Task: estimate the TASK result for Lu₄C₃ (I4̄3d, No. 220).
Answer: calculated excess of the least direct gap over the band gap in TASK 0.00 eV

Task: estimate the strained cells' stresses (r2SCAN) result for La₃Cu₃Sb₄ (I4̄3d, No. 220).
Answer: longitudinal modulus, as AMSET was given it 129 GPa

Task: estimate the HSE06 result for RaTe (Fm-3m).
Answer: calculated band gap 2.59 eV

Task: estimate the r2SCAN+rVV10 result for Tl2O (R-3m).
Answer: energy of formation -0.68 eV/atom
As measured, Tl2O (R-3m) has a formation enthalpy of -0.618 eV/atom (anti-CdCl2 type).

Q: What does r2SCAN give for ZnHf₂Se₄ (Fd3̄m, No. 227)?
A: The bulk modulus is 80 GPa.

Q: What does r2SCAN+rVV10 give for Na₂Pb₂Te₃ (R3̄m, No. 166)?
A: The energy of formation is -0.71 eV/atom.

Q: What does r2SCAN give for LaAuO₃ (Pbcm, No. 57)?
A: The bulk modulus is 116 GPa.

Q: What does r2SCAN give for Ag (Cmcm)?
A: The energy of formation is 0.02 eV/atom.

Task: estimate the r2SCAN result for Mn4FeS5 (P4/nmm).
Answer: energy of formation -0.94 eV/atom

Q: What does r2SCAN+rVV10 give for V2O5 (P4)?
A: The shear modulus is 39 GPa and the Young's modulus is 88 GPa.

Task: estimate the r2SCAN+rVV10 result for Cd₂AsP (P2₁2₁2₁, No. 19).
Answer: net moment 0.00 μB/atom

Q: What does r2SCAN give for the (001) surface of WNiB2 (Pmma) (no spin)?
A: The surface energy is 2.02 J/m2.

Q: What does HSE06 give for Cu₄B₄TeSe₇ (P1, No. 1)?
A: The volume is 17.6 Å³/atom.

Q: What does r2SCAN give for CeHfGeO₆ (P312, No. 149)?
A: The volume is 12.6 Å³/atom.

Q: What does r2SCAN give for ZnSb₂O₆ (P4₂/mnm, No. 136)?
A: The Debye mean of the sound speeds is 4.18 km/s, the highest sound speed in any direction is 7.91 km/s, the lowest sound speed in any direction is 2.61 km/s, the acoustic impedance of a polycrystal is 46.3 MRayl and the least lattice thermal conductivity at 300 K by Cahill's model is 1.29 W/(m K).

Task: estimate the r2SCAN result for Lu2CN (R-3m).
Answer: energy of formation -1.09 eV/atom